Computed values

Crystal; System; Method; Remark; Stiffness tensor element c44 [GPa]; Stiffness tensor element c55 [GPa]; Stiffness tensor element c66 [GPa]
polar orthorhombic Hf₀.₅Zr₀.₅O₂ (space group 29) with cation-site Mg at 3.12% and compensating O vacancies on 1.56% of the O sublattice; zero stress, single Zr₁₆Hf₁₅MgO₆₃ SQS, single domain, axis 1 ∥ long axis, axis 3 ∥ P (fluorite reference); DFT-r2SCAN; not checked against measurements; 85; 79; 118
charge-compensated Gd/Ga co-doped polar orthorhombic Hf₀.₅Zr₀.₅O₂ (Pca2_1) with Gd on 6.25% and Ga on 6.25% of cation sites and vacancies on 3.12% of O sites; zero stress, single Hf₁₄Zr₁₄Gd₂Ga₂O₆₂ SQS, single domain, axis 1 ∥ long axis, axis 3 ∥ P (fluorite reference); DFT-r2SCAN; not checked against measurements; 74; 62; 100
polar orthorhombic ZrO₂ (space group 29) with cation-site Sc at 6.25% and compensating O vacancies on 1.56% of the O sublattice; film orientation (001), biaxial strain -2%, alloy model: one Zr₃₀Sc₂O₆₃ SQS, domain state: single, tensor axes: 1 = long axis, 3 = P direction from the fluorite reference; DFT (LDA); not checked against measurements; 79; 93; 132
polar orthorhombic Hf₀.₅Zr₀.₅O₂ (space group 29) with cation-site Ba at 3.12% and compensating O vacancies on 1.56% of the O sublattice; zero stress, single Zr₁₆Hf₁₅BaO₆₃ SQS, single domain, axis 1 ∥ long axis, axis 3 ∥ P (fluorite reference); DFT-HSE06; not checked against measurements; 90; 79; 115